formula  symmetry  system  theory  remark  result
H-passivated Si(001)-2×1, except at the reaction site, with a single subsurface P atom just below that site  -  reaction SiHCl3(g) → SiHCl2* + Cl* (dissociative adsorption) at the two atoms of one dimer (bare Si and bare Si), slab model with a 2.36 nm² lateral cell  r2SCAN+rVV10  -  zero-point correction to the activation barrier (from the adsorbed state) -0.01 eV; zero-point correction to the transition-state energy (relative to the separated reactants) 0.00 eV; zero-point correction to the adsorption energy before reaction 0.01 eV; zero-point correction to the reaction energy (from the separated reactants to the product) 0.02 eV
polar orthorhombic (Pca21) Hf0.5Zr0.5O2 with Ba on 3.12% of the cation sites and compensating vacancies on 1.56% of the O sites  -  (001)-oriented film, ε = -1% (biaxial), one Zr16Hf15BaO63 special quasirandom structure, monodomain, x1 along the long cell axis, x3 along P referenced to fluorite  DFT (PBEsol)  not checked against measurements  elastic constant C44 85 GPa; elastic constant C55 87 GPa; elastic constant C66 122 GPa
a single H adatom on bare θ-TaN(0001), ending in Ta  -  -  transition-state theory on rev-vdW-DF2  the same calculation in r2SCAN+rVV10 missed its lab check on barriers  rate per path of hopping in the easiest direction (25 °C) 3.4e+07 s⁻¹; rate per path of hopping in the easiest direction (100 °C) 4.7e+08 s⁻¹; rate per path of hopping in the easiest direction (250 °C) 9.9e+09 s⁻¹; rate per path of hopping in the easiest direction (400 °C) 5.5e+10 s⁻¹
the gas-phase dissociation SiMe2Br → SiMe2 + Br  -  -  CCSD(T)//ωB97X-D3(BJ)  not checked against measurements  bond dissociation energy at 0 K 3.02 eV
In-Ga-Zn oxide (amorphous, 1:4:1 metal atomic ratio)  -  Ga atom (bonded to 4 O; 3.79 Å from the defect) at an O vacancy (charge +2; the missing O was bonded to 3 Ga; nearest metals Ga at 2.0 Å, Ga at 2.1 Å, Ga at 2.2 Å, Ga at 2.9 Å and Ga at 3.5 Å)  LAK on r2SCAN geometries  such values missed their lab check; a learned potential made the glass; includes a lasting rearrangement of the glass; the sign means little, as η is near 1  quadrupole coupling C_Q of ⁷¹Ga 14.2 MHz
O-transfer step from adsorbed MoO2Br to the Mo(111) surface, MoO2Br* → MoOBr* + O*  -  -  rev-vdW-DF2  this method puts whole depositions too far uphill  reaction energy (each species adsorbed separately) 0.33 eV
the second intermediate in the aqueous cleavage of the Si-N bond of Si(NH2)F2-N(SiH3)2 (a cluster model of silicon nitride) by HF2⁻  -  3 further explicit waters, etchant at 1 mol/L, associative path; at this point: adduct  ωB97M-V/SMD//B3LYP-D4  -  Si-N Wiberg bond order (bond to the leaving group) 0.77; intrinsic atomic orbital charge on the central Si 1.95 e; intrinsic atomic orbital charge on the leaving N -1.32 e
SrTiO3 perovskite (1 Zn_Ti + 1 O vacancy per 8 f.u.)  -  lowest in energy of the arrangements tried, cell shape and volume relaxed, space group P1  r2SCAN+rVV10  not checked against measurements; its symmetry isn't settled  mean bond length of Sr 2.741 Å; shortest bond of Sr 2.612 Å; effective coordination number of Sr 11.2; largest displacement of Sr from its ideal site 0.08 Å; mean bond length of Ti 1.939 Å; shortest bond of Ti 1.743 Å
the gas-phase reaction Al(CH3CH(CH3)O)(CH3)2 + SiH(OSiH3)3 → Al(Si(OSiH3)3)(CH3)2 + CH3CH(CH3)OH  -  second reactant: a molecular model of a hydride; surface modeled: silica  ωB97M-V//ωB97X-D3(BJ)  not checked against measurements; the new group bends back onto the metal, which a surface may not allow  reaction enthalpy at 298 K 160.4 kJ/mol; Gibbs energy of reaction at 100 °C and 1 bar 162.2 kJ/mol; Gibbs energy of reaction at 200 °C and 1 bar 161.9 kJ/mol; Gibbs energy of reaction at 300 °C and 1 bar 161.4 kJ/mol; Gibbs energy of reaction at 400 °C and 1 bar 160.8 kJ/mol
clean β-Ga2O3(010) surface  -  C atom (in C3H9Si; bonded to 3 H and Si; one of 3 alike) of the adsorbed product of the step SiMe3(NMe2) → SiMe3* + NMe2*, coverage 0.73 × 10¹⁴ cm⁻²  r2SCAN+rVV10  the surface is metastable, as it has a lower form; the product may have lower forms  shortest bond length C-H 1.09 Å; longest bond length C-H 1.10 Å; bond length C-Si 1.87 Å; height above the adsorbate-free surface's top heavy atom 2.0 Å
balanced reaction TaCl5(g) + 5 Al(CH3)3(g) ⟶ Ta(s) + 5 CH3(g) + 5 Al(CH3)2Cl(g)  -  -  RPBE//rev-vdW-DF2  this method missed its lab check, putting depositions too far uphill  electronic reaction energy 6.33 eV; reaction free energy with each gas at 1 bar (200 °C) 3.11 eV; reaction free energy with each gas at 1 bar (300 °C) 2.53 eV; reaction free energy with each gas at 1 bar (400 °C) 1.95 eV
Cl on O's site in amorphous InGaZnO4 of low density (5.53 g/cm³)  -  at an O site originally bonded to Ga at 1.87 Å, In at 2.11 Å, In at 2.24 Å, In at 2.42 Å  DD-PBE0  a learned potential made the glass; not checked against measurements; one site in one model; includes a lasting rearrangement of the glass  reaction energy of filling the O vacancy (negative if favourable) (from ½Cl2, charge 0 when empty and +1 when filled, Fermi level at the conduction band minimum) -0.57 eV; reaction energy of filling the O vacancy (negative if favourable) (from ½Cl2, charge +2 when empty and +1 when filled, Fermi level at the conduction band minimum) -1.65 eV
diamond cubic Si  Fd-3m  N on Si's site next to Pt on Si's site, charge 0, spin 1/2, about C1 symmetry, nucleus: Si with 4 Si at 2.35 to 2.37 Å, 5.96 Å from the atom with the most spin  HSE06 hybrid DFT  this charge is never the stable one; the isotropic part lacks core polarization  isotropic ²⁹Si hyperfine coupling a -23.7 MHz; axial ²⁹Si hyperfine coupling b (A∥ = a + 2b) -3.33 MHz
clean Ru(0001)  -  tetrakis(dimethylamido)hafnium adsorbed on a full inhibitor layer of methanethiol (bound by MeSH → CH3S* + ½ H2; 6.3 per nm²), surface cell area 1.57 nm², p = 10 Pa  transition-state theory on rev-vdW-DF2//r2SCAN+rVV10  not checked against measurements; with estimated vibrations  log10 of the equilibrium fractional coverage by the intact molecule, ignoring reactions (250 °C) -10.5
the reaction CH2NH2* → CHNH2* + H* on Al-terminated θ-CuAl2(001)  -  -  optB88-vdW//rev-vdW-DF2  the same calculation in rev-vdW-DF2 missed its lab check  activation barrier from the adsorbed reactant 1.50 eV
NH2/H-terminated AlN(10-10) (one NH2 on each surface Al, one H on each surface N)  -  band of the umbrella of CH3 bonded to N (mixed with the antisymmetric deformation of CH3 bonded to N; 6 modes per cell) at the reacting site after the step N-H* + Hf(NMe2)4 → N-Hf(NMe2)3* + HNMe2, computational cell 0.9 nm² in area  rev-vdW-DF2  the product may have lower forms  harmonic wavenumber (intensity-weighted mean) 1395 cm-1
gaseous AlOF2  -  name: difluorooxoaluminium  ωB97M-V without VV10//ωB97X-D3(BJ)  not checked against measurements  mean static electronic polarizability 3.56 Å³
(10-10) face of wurtzite-phase ZnO, initially adsorbate-free, following hydrogen uptake of 17.9 atoms/nm²  -  reaction 1/2 H2(g) → H(surface), periodic surface cell, 1.34 nm² in area  HSE06//r2SCAN+rVV10  not checked against measurements; a rebuilt layer, which a real surface needn't reach  mean reaction energy (from zero up to this coverage) -0.19 eV; mean reaction energy (from 11.9 per nm² up to this coverage) -0.02 eV
In-Ga-Zn oxide (amorphous, 1:3:2 metal atomic ratio)  -  O atom (bonded to 2 Ga and 2 Zn at 1.87 to 2.08 Å), sample 3, generated by quenching, no defect introduced  r2SCAN with semicore states  such values missed their lab check; a learned potential made the glass; the sign means little, as η is near 1  quadrupole coupling C_Q of ¹⁷O 2.31 MHz
the aqueous oxidation of the Si-Si bond of Si(SiH3)F2-SiH3 (a cluster model of silicon) by H2O2  -  3 further explicit waters, etchant at 1 mol/L, multistep oxidation  ωB97M-V/C-PCM//B3LYP-D4  this method missed its lab check; the change with temperature is unreliable  log10 of the Eyring rate per bond in s⁻¹ (80 °C, 1 mol/L of etchant) 0.1
NH3* → NH2* + H* on acac-precovered Ir(111) (3.1 acac/nm²)  -  1.61 nm² cell, acac: acetylacetonate  optB88-vdW//rev-vdW-DF2  the same calculation in rev-vdW-DF2 missed its lab check on clean surfaces' barriers; the layer rearranges into a higher form than its reference, and a lower one may exist; the layer has a lower arrangement that the search missed; the layer rearranges into a lower form than its reference; the search may have missed a lower arrangement of the layer  activation barrier from the adsorbed reactant 1.21 eV
In-Ga-Zn oxide (amorphous, 2:2:1 metal atomic ratio)  -  In atom (neighbours O at 2.12, 2.13, 2.18, 2.20 and 2.34 Å; H at 1.86 Å; nearest metal In at 3.04 Å; 1.86 Å from the defect) at interstitial H (charge -1; as H on metal; nearest metals In at 1.9 Å, In at 2.0 Å, Ga at 2.6 Å, Ga at 3.1 Å and In at 3.1 Å)  LAK ΔSCF on r2SCAN geometries  not checked against measurements; a learned potential made the glass; usually not the lowest form at this charge; without the cell's charged background, about 0.2 eV higher per unit of positive charge  core-level In 3d binding-energy shift (relative to its element's mean in the defect-free film) -0.28 eV
clean Rh(111)  -  surface Rh atom (bonded to 9 Rh, and to C of the adsorbate; 0.1 Å above the adsorbate-free surface's top heavy atom; one of 4 alike) beside the adsorbed product of the step CoCp(CO)2 → Co(C5H5)(CO)* + CO*, coverage 1.01 × 10¹⁴ cm⁻²  PBEsol ΔSCF on r2SCAN+rVV10 geometries  its lab check passed, but had no case like this; the product may have lower forms  core-level Rh 3d5/2 binding energy (from the Fermi level, calibrated to one measured line) 306.90 eV; core-level Rh 3d5/2 binding-energy shift (relative to the substrate's own line) -0.32 eV
SiCl4 on dehydrated amorphous SiO2 with strained, exposed Si and 1.4 free OH/nm²  -  adsorbed without dissociation, 0.69/nm²  rev-vdW-DF2//r2SCAN+rVV10  the same calculation in r2SCAN+rVV10 missed its lab check; one small patch, and a learned potential made the glass; the surface is metastable, as it has a lower form; at best metastable, as a reacted form is lower in r2SCAN+rVV10  adsorption energy (negative if bound) -0.49 eV
isolated slab with 3 metal-atom layers built from bulk P21/c HfO2 in the (-111) orientation  -  each surface carrying 4 added H2O per 44 Å²  HSE06 on r2SCAN+rVV10 geometries  not checked against measurements; some molecules are loosely bound and turn easily; sensitive to the arrangement of H  magnitude of the difference between its faces' vacuum levels 0.04 eV; change in ionisation energy from the bare film (from the bulk band edge, mean of both faces) -1.80 eV
W(110) with adsorbed WOI3  -  -  r2SCAN+rVV10//rev-vdW-DF2  the same calculation in rev-vdW-DF2 missed its lab check on binding energies; some starts fell apart, so it may be short-lived  harmonic free energy of adsorption at 10 Pa (200 °C) -5.25 eV; harmonic free energy of adsorption at 10 Pa (300 °C) -4.94 eV; harmonic free energy of adsorption at 10 Pa (400 °C) -4.62 eV
germanium-doped zinc blende Zn0.67Mg0.33O, 2.08% of cation sites, with vacancy compensation on 2.08% of cation sites  -  unstressed, disorder represented by a single Zn30Mg16GeO48 quasirandom cell  r2SCAN meta-GGA  not checked against measurements  lattice constant a 4.557 Å
one Re atom on free-standing monolayer 1H-MoS2 with a 21.8° tilt boundary of pentagons and heptagons, with Mo-Mo bonds  -  -  r2SCAN+rVV10  this method missed its lab check; the saddle is unconfirmed  energy relative to bulk Re (at the transition state for passing through) 2.54 eV; energy relative to an adatom on the pristine sheet (at the transition state for passing through) -3.73 eV
amorphous indium gallium oxide with an atomic In:Ga ratio of 1:1  -  O atom (neighbours Ga at 1.90 Å (which has 4 O), Ga at 2.01 Å (5 O), Ga at 2.08 Å (6 O), In at 2.25 Å (6 O); 3.87 Å from the defect) at interstitial H (charge -1; as H on metal; nearest metals In at 1.9 Å, In at 2.3 Å, In at 2.7 Å, In at 3.2 Å and Ga at 3.4 Å)  LAK on r2SCAN geometries  such values missed their lab check; a learned potential made the glass; usually not the lowest form at this charge; the sign means little, as η is near 1  quadrupole coupling C_Q of ¹⁷O 2.70 MHz; field-gradient asymmetry η 0.93
reaction of the OH⁻ anion with SiH2(GeH3)–GeH3 (model compound for SiGe) that cleaves the Si–Ge linkage in water  -  3 additional explicit water molecules, 1 M etchant, associative mechanism  LC-ωPBE-D3(BJ)/SMD//B3LYP-D4  this method missed its lab check; ωB97M-V's barriers for Ge and SiGe are far above those from measured etch rates  Gibbs energy barrier at 25 °C (largest rise from the reactants or any minimum reached first) 58.8 kJ/mol; log10 of the Eyring rate per bond in s⁻¹ (25 °C, 1 mol/L of etchant) 2.5
second transition state in the aqueous cleavage of the Ge-O bond of Ge(OH)3-OSiH3 (a cluster model of SiGe's oxide) by OH⁻  -  3 further explicit waters, etchant at 1 mol/L, associative path; at this point: Ge-O breaks  ωB97M-V/SMD//B3LYP-D4  -  Ge-O Wiberg bond order (bond to the leaving group) 0.16; intrinsic atomic orbital charge on the central Ge 1.74 e; intrinsic atomic orbital charge on the leaving O -1.04 e
reaction intermediate for the protolytic cleavage IrF6 + HI → IrF5I + HF (gas phase)  -  quartet, whose only reacting bonds are the old Ir-F and the new H-F  ωB97X-D3(BJ)  -  entropy at 298 K and 1 bar relative to the separated reactants -99.9 J/(mol K); total Hirshfeld charge on the first reactant's atoms -0.29 e; net spin population on the first reactant's atoms 2.07